According to PBEsol, the (110) surface of Cr3Si4 in I4/mmm (4.3 Å film) has a workfunction of 4.58 eV.

At the PBEsol+D3(BJ) level, a Ca3 Sn1(10-11) slab in P63/m (12.4 Å thick film) shows a workfunction of 3.21 eV.

At the r2SCAN level, the (001) surface of Hf2TaGe6 in C222 (6.9 Å film) shows a workfunction of 4.02 eV.

At the HSE06 level, a Mo4 V1(010) slab in C2/m (6.6 Å thick film) shows a workfunction of 4.77 eV.

According to HSE06, an As1 Cu1 F1 Sr1(101) slab in P4/nmm (11.0 Å thick film) has a workfunction of 3.01 eV.

At the HSE12 level, a (100) slab of Co1 Ir2 Ni1 (thickness ≈ 7 Å, Fe substituted for the outermost Co) (remark: doubtful) shows a workfunction of 4.55 eV.

At the LDA level, the (001) surface of W2Mo in Cmcm (6.7 Å film) shows a workfunction of 4.74 eV.

According to r2SCAN, a Ge1 Pd1 Ti1(11-20) slab in P-6m2 (8.5 Å thick film) has a workfunction of 4.39 eV.